zincblende indium monophosphide (space group F-43m), As at the In position, charge +1, spin 1/2, about Td symmetry, nucleus: In with 4 P at 2.56 to 2.57 Å, 6.5 Å from the atom with the most spin, mean of 12 alike by DD-PBE0 on HSE06 geometries (remark: the isotropic part lacks core polarization) → A_iso(¹¹⁵In) 17.1 MHz, b(¹¹⁵In) (A∥ = a + 2b) 1.02 MHz
cleavage of the Ge–Si bond by aqueous OH⁻ in the Ge(SiH3)2F-SiH3 cluster model of SiGe, plus 3 explicit H2O, etchant conc. 1 M, proceeding associatively by PBE0-D3(BJ)/SMD//B3LYP-D4 (remark: this method missed its lab check; the change with temperature is unreliable; ωB97M-V's barriers for Ge and SiGe are far above those from measured etch rates) → log10 of the pseudo-first-order Eyring rate constant per bond in s⁻¹ at 80 °C and 1 mol/L etchant -3.2
Nb_4 on the (101) face of α-cristobalite SiO2, single silanol number 4.9 OH/nm², most stable three-dimensional or standing geometry by r2SCAN+rVV10 (remark: a lower structure may have been missed; the heaped form may be barely stable, or a saddle) → minimum Nb-Nb interatomic distance in the cluster 2.26 Å, shortest distance to a surface O atom 2.30 Å, Σq_Bader over the cluster atoms 0.26 e, Σm_Hirshfeld over the cluster atoms (spin only) 1.7 μB, cluster–substrate binding energy excluding the relaxation of the detached cluster (positive = bound) 1.91 eV
clean β-Mo2N(001), etch step *NH + HBr(g) → Br (on 3 Mo) + *NH-H (HBr splitting its H-Br bond; once the site has reacted with 1 HBr), simulation cell with a 1.44 nm² cross-section parallel to the surface by RPBE//r2SCAN+rVV10 (remark: not checked against measurements; its electronic state is in doubt; r2SCAN+rVV10's magnetism here may be an artefact; the surface is metastable, as it has a lower form) → reaction energy from the separated reactants to the product -1.45 eV
a-InZnO (In:Zn = 1:2), O atom (of those within 4 Å) whose 1s level changes most at interstitial H (charge -1) by r2SCAN (remark: such values missed their lab check; a learned potential made the glass; some sites may ionize in a larger cell; some sites aren't minima in HSE06; some sites include a lasting rearrangement of the glass; most sites probably have a lower form) → mean magnitude of the ¹⁷O quadrupolar coupling constant C_Q over 28 sites 3.01 MHz, smallest absolute ¹⁷O NQCC (C_Q) of 28 oxygen sites 1.07 MHz, upper end of the range of ¹⁷O C_Q magnitudes across 28 sites 6.01 MHz, spread (1 s.d.) in the absolute value of the nuclear quadrupole coupling constant C_Q of ¹⁷O among 28 sites 1.33 MHz, absolute value of C_Q(¹⁷O), averaged over the 10 sites with 2 In + 2 Zn coordination 2.83 MHz, average absolute quadrupolar coupling constant C_Q of O-17, 3 sites bonded to 3 In 5.50 MHz
amorphous InGaZnO4 surface bearing 6.9 OH per square nanometre, etch step *Zn + *OH + HF(g) + NH3(g) → *Zn-F + H2O(g) + NH3(g) (HF turning OH into H2O, with NH3 as the proton's relay, with its F going to Zn), simulation cell with a 1.16 nm² cross-section parallel to the surface by r2SCAN+rVV10 (remark: one patch of a glass that a learned potential made; the surface is metastable, as it has a lower form) → zero-point correction to the co-adsorption energy of both molecules before reaction 0.14 eV, ZPE correction to the reaction energy (separated reactants → separated products) 0.01 eV
O vacancy in amorphous In–Mg–O with a cation ratio In:Mg of 5:1, site mean by DD-PBE0 (remark: a learned potential made the glass; not checked against measurements; only 6 of 24 sites gave a value; in r2SCAN it would probably ionise first at most sites; a larger cell would probably lower r2SCAN's barrier at most sites) → minimum single-hop barrier for vacancy migration, q = 0 1.60 eV
Cu(100) (clean surface), C atom (in CH3; bonded to 3 H, and to 2 Cu of the surface; one of 2 alike) of reacted InMe3 (split into CH3In (on Cu) and 2 × CH3 (on Cu)), surface coverage 0.99 nm⁻² by RPBE ΔSCF on r2SCAN+rVV10 geometries (remark: its lab check passed, but had no case like this; other products may be lower) → EB(C 1s) (EF = 0, calibrated to one experimental line) 283.55 eV
3C-carborundum (space group F-43m), Fe at the Si position, 3C polytype, charge 0, spin 2, about C3v symmetry, nucleus: C with 3 Si at 1.88 to 1.90 Å and 1 Fe at 1.99 Å, 1.99 Å from the atom with the most spin by r2SCAN on HSE06 geometries (remark: may be spin-contaminated) → net spin within the atom's Voronoi cell -0.098 electrons
gas-phase protolysis Pt(CH3)2CpCl + HCl → Pt(CH3)CpCl2 + CH4 by PW6B95-D3(BJ)//ωB97X-D3(BJ) (remark: the same calculation in ωB97M-V missed its lab check on activation energies) → ΔHTS (298 K, singlet, step 2 of 2, vs. separated reactants) 123.9 kJ/mol
5-fold site on the GaF3(01-12) surface, ligand transfer F* + BCl3 → Cl* + BFCl2, which hands Cl to a top Ga atom (originally bonded to 5 F; already with 2 Cl in place of as many F), simulation cell with a 2.01 nm² cross-section parallel to the surface by r2SCAN+rVV10 (remark: not checked against measurements; other bonds change too) → ΔE (separated reactants → separated products) -0.14 eV, ΔE from separated reactants to adsorbed products, prior to desorption -1.00 eV, reaction energy of the product desorption step 0.86 eV
rhenium (space group P63/mmc), free-standing [2-1-10] NW (diameter 0.45 nm), periodic cell of 3 atoms, current parallel to the wire, at 300 K by RPBE on rescaled r2SCAN geometries (remark: not checked against measurements; functionals differ widely on its moments) → Sharvin conductance 4.02 G₀, Sharvin conductance per unit cross section GSh/A 1.91 ×10¹⁵ S/m², area-normalized ballistic conductance relative to bulk 1.74, (σ/τ)/(σ/τ)_bulk at equal constant τ 1.46